Calculated properties

Ni$_{3}$Ga (space group Fm$\bar{3}$m, No. 225) was studied in LDA, where its formation enthalpy equals -0.3 eV atom⁻¹.
Within r2SCAN+D3(BJ), C15H10Se2 (space group P-1) is found to have a formation enthalpy of 0.0 eV atom⁻¹.
Within optPBE-vdW, Sc$_{7}$Ni$_{2}$Te$_{2}$ (space group Imm2, No. 44) (remark: doubtful: it includes the strain energy of another functional's geometry) is found to have a formation enthalpy of -0.6 eV atom⁻¹.
Within BEEF-vdW, CdPbHg4Se2Te4 (space group C2) (remark: doubtful: it includes the strain energy of another functional's geometry) is found to have a formation enthalpy of -0.1 eV atom⁻¹.
MgIn$_{2}$SiO$_{6}$ (space group R$\bar{3}$, No. 148) was studied in r2SCAN, where its formation enthalpy equals -2.4 eV atom⁻¹.
C$_{2}$H$_{4}$O$_{2}$SSe (space group Pc, No. 7) was studied in r2SCAN+D3(BJ), where its formation enthalpy equals -0.3 eV atom⁻¹.
Within TM, antiperovskite Cu$_{4}$N is found to have a formation enthalpy of 0.3 eV atom⁻¹.
CoRh6Pd (space group P4/mmm) was studied in HSE06 (remark: doubtful: it includes the strain energy of another functional's geometry), where its formation enthalpy equals 0.0 eV atom⁻¹.
Within PET-OMAD-S (machine-learned potential), PbZn4S3Se2 (space group I4mm) is found to have a formation enthalpy of -0.4 eV atom⁻¹.
LaSeBr (space group Pnma, No. 62) was studied in MACE-MPA-0 (machine-learned potential), where its formation enthalpy equals -2.0 eV atom⁻¹.
Within rVV10, CdSnSeTe (space group P3m1) is found to have a formation enthalpy of -0.3 eV atom⁻¹.
Ba$_{3}$CaO$_{4}$ (space group Cmmm, No. 65) was studied in r2SCAN, where its formation enthalpy equals -2.8 eV atom⁻¹.
C$_{2}$H$_{6}$Cl$_{5}$TaS (space group Cmc2$_{1}$, No. 36) was studied in LDA (remark: doubtful: it includes the strain energy of another functional's geometry), where its formation enthalpy equals -0.8 eV atom⁻¹.
Ba$_{2}$SnTiO$_{6}$ (space group P4/mmm, No. 123) (relaxed from a Pmm2 structure) was studied in MACE-MPA-0 (machine-learned potential), where its formation enthalpy equals -2.8 eV atom⁻¹.
Hg$_{3}$ZnS$_{4}$ (space group Amm2, No. 38) was studied in LDA, where its formation enthalpy equals -0.4 eV atom⁻¹.
InGaTe$_{2}$ (space group I4cm, No. 108) was studied in PET-MAD-S 1.6 (machine-learned potential), where its formation enthalpy equals -0.4 eV atom⁻¹.
Within rev-vdW-DF2, Hf$_{3}$TeS$_{5}$ (space group P31m, No. 157) is found to have a formation enthalpy of -1.6 eV atom⁻¹.
Within MACE-MPA-0 (machine-learned potential), delafossite AgInO2 (space group R-3m) is found to have a formation enthalpy of -1.2 eV atom⁻¹.
Within r2SCAN+D3(BJ), B2Cl3I3 (space group P-6) is found to have a formation enthalpy of -0.7 eV atom⁻¹.
ZrWTi3C5 (space group R3m) was studied in PBEsol, where its formation enthalpy equals -0.7 eV atom⁻¹.
FeRh$_{4}$AuGa$_{2}$ (space group P4/mmm, No. 123) was studied in r2SCAN, where its formation enthalpy equals -0.4 eV atom⁻¹.
PdCuGa$_{2}$ (space group P4/mmm, No. 123) was studied in HSE06, where its formation enthalpy equals -0.4 eV atom⁻¹.
Within GAM, lithium uranate (space group Cmmm, No. 65) is found to have a formation enthalpy of -2.3 eV atom⁻¹. As measured, Li2UO4 (Pnma) has a formation enthalpy of -1968.2 kJ/mol (298.15 K).
Within r2SCAN, InSnCu$_{2}$ (space group P$\bar{3}$m1, No. 164) (P$\bar{3}$m1-type order, 75% pairs of dissimilar atoms) is found to have a formation enthalpy of 0.0 eV atom⁻¹.
Ta$_{6}$InBi (space group Pm$\bar{3}$, No. 200) was studied in LDA (remark: doubtful: it includes the strain energy of another functional's geometry), where its formation enthalpy equals 0.1 eV atom⁻¹.
BaSrBi$_{4}$O$_{8}$ (space group Cm, No. 8) was studied in r2SCAN+D3(BJ), where its formation enthalpy equals -1.9 eV atom⁻¹.
In4C3 (space group R-3m) was studied in SOGGA, where its formation enthalpy equals 1.0 eV atom⁻¹.
Ag$_{2}$HgSiS$_{2}$Se$_{2}$ (space group Fmm2, No. 42) was studied in r2SCAN, where its formation enthalpy equals -0.4 eV atom⁻¹.
CsTlZn$_{2}$Sb$_{2}$ (space group P$\bar{3}$m1, No. 164) was studied in PBEsol, where its formation enthalpy equals -0.2 eV atom⁻¹.
Mg2TaO3 (space group P-3m1) was studied in LDA (remark: doubtful: it includes the strain energy of another functional's geometry), where its formation enthalpy equals -2.6 eV atom⁻¹.
Sr$_{4}$Ag$_{3}$Sn (space group Pmm2, No. 25) was studied in LDA (remark: doubtful: it includes the strain energy of another functional's geometry), where its formation enthalpy equals -0.4 eV atom⁻¹.
RuCo$_{2}$IrRh$_{2}$Al$_{6}$ (space group Pmm2, No. 25) was studied in PBEsol, where its formation enthalpy equals -0.8 eV atom⁻¹.